First-principles data

At the r²SCAN level, the (100) facet of orthorhombic ordered Hf0.5Zr0.5O2 (Pmmn) (7.1 Å thin film) shows an E_vac − E_CBM of 2.05 eV.
At the PBE+D3(BJ) level, a nanosheet of hexagonal BiTeI (P6_3mc) (4-layer stack) (remark: doubtful) shows an E_vac − E_CBM of 3.80 eV.
According to HSE, the (100) facet of tetragonal HfThSi2O8 (I-4m2) (10.3 Å thin film) has an E_vac − E_CBM of 2.27 eV.
According to PBE+D3(BJ), a nanosheet of triclinic Sn3Se2S4 (P-1) (2-layer stack) has an E_vac − E_CBM of 5.21 eV.